First-principles data

rVV10 gives Mo3Se2S2Te2 (Cm) (external pressure of 1.5 GPa) (remark: doubtful) a mean electron effective mass of 0.66 m_e.
DFT-LDA gives WSBr4 (P-1) a theoretical band gap of 1.16 eV.
r2SCAN meta-GGA predicts that FeCoSi (P6_3/mmc) (remark: doubtful) has a lowest optical phonon at the zone centre (negative if imaginary) of -67.23 cm⁻¹.
DFT-LDA predicts that CsTlIn2Cl4 (P2/m) (remark: doubtful) has a hole mass (harmonic mean over directions) of 1.171 m_e.
MACE-MPA-0 (machine-learned potential) predicts that ordered K0.5Na0.5Sr0.5Ca0.5Cl3 (R3) has a formation energy of -2.33 eV/atom.
HSE06 hybrid DFT predicts that Sc2AgMg (Cmcm) has a density of states within about 0.2 eV of the Fermi level of 0.548 states/eV per atom.
DFT (PBEsol) gives wurtzite GeC (P6_3mc) (biaxially strained by -1.5% in the (0001) plane) a static dielectric constant of 10.7.
DFT (PBEsol) predicts that Rb2K2MgBi2 (R-3m) (with the lattice vectors of Rb2K2CdBi2) (remark: doubtful: the gap is so narrow that the bands may be inverted) has a hole mass (harmonic mean over directions) of 1.306 m_e.
TPSS predicts that BaPdBN (P4/nmm) has a density of states within about 0.2 eV of the Fermi level of 0.147 states/eV per atom.
DFT (PBEsol) gives ThCr2Si2-type SmCo2P2 (+1.6% uniaxial deformation along [001]) a density of states within about 0.2 eV of the Fermi level of 2.127 states/eV per atom, a spin polarisation near the Fermi level of 80.28 %, a largest spin moment on one atom of 5.317 μB, an energy relative to the unstrained cell of 1.213 meV/atom and a uniaxial stress, positive in tension of 1.373 GPa.
SCAN0 predicts that SiBi4Se7 (P-3m1) (biaxially strained by -3% in the (0001) plane) has a theoretical band gap of 1.57 eV.
LAK gives Co2IrAl4 (R-3m) (remark: doubtful: it includes the strain energy of another functional's geometry) a formation energy of -0.47 eV/atom.
r2SCAN meta-GGA gives TaVO5 (Pmc2_1) a theoretical smallest direct gap of 2.198 eV.
r2SCAN meta-GGA gives MgAg2MnO4 (P2/m) (biaxially strained by -1.5% in the (001) plane) a largest spin moment on one atom of 2.653 μB, an energy relative to the unstrained cell of 4.651 meV/atom and a mean in-plane stress, positive in tension of -4.346 GPa.
DFT (PBEsol) gives NbMo2CrN4 (P3m1) (with the lattice vectors of HfMo2CrN4) a reflectance at 589 nm of 57.48 %, a refractive index at 589 nm of 2.825, an extinction coefficient at 589 nm of 3.456, a refractive index at 193 nm of 2.334 and an extinction coefficient at 193 nm of 1.830.
rSCAN gives MgRh4Al3 (Cmmm) (+1.5% biaxial strain in the (001) plane) a density of states within about 0.2 eV of the Fermi level of 0.177 states/eV per atom.
r2SCAN meta-GGA predicts that Cs3TeO3F3 (R3) has a formation energy of -2.18 eV/atom.
PET-OMAD-S (machine-learned potential) predicts that MgAg2SnS4 (I222) has a shear modulus (Hill average) of 14.16 GPa, a Young's modulus (Hill average) of 36.64 GPa, a Poisson's ratio (Hill average) of 0.294, a longitudinal speed of sound in a polycrystal of 3.245 km/s, a transverse speed of sound in a polycrystal of 1.753 km/s and an elastic Debye temperature of 208.1 K.
r2SCAN meta-GGA gives ordered In0.5Ga0.5As0.5Sb0.5 (P4/mmm) (external pressure of 0.5 GPa) a change in volume of -0.737 %.
PET-OMat-S (machine-learned potential) predicts that MnZn3S2Te2 (R-3m) has an elastic constant C11 of 68.87 GPa, an elastic constant C12 of 63.66 GPa, an elastic constant C13 of 45.17 GPa, an elastic constant C33 of 110.1 GPa and an elastic constant C44 of -1.17 GPa.
MS-PBEl gives CaCoSn (P4/nmm) a density of states within about 0.2 eV of the Fermi level of 0.682 states/eV per atom, a spin polarisation near the Fermi level of -17.40 % and a largest spin moment on one atom of 1.349 μB.
MACE-MPA-0 (machine-learned potential) gives Mn3Cu5 (P2/m) a formation energy of 0.13 eV/atom.
HSE06+D3(BJ) predicts that C26H10N4O4 (P-1) has a theoretical smallest direct gap of 0.773 eV.
DFT (PBEsol) gives AgCu2 (Cmcm) ([100], [010] shear strain component = +1.5%) a density of states within about 0.2 eV of the Fermi level of 0.307 states/eV per atom, an energy relative to the unstrained cell of 0.620 meV/atom and a shear stress of 1.014 GPa.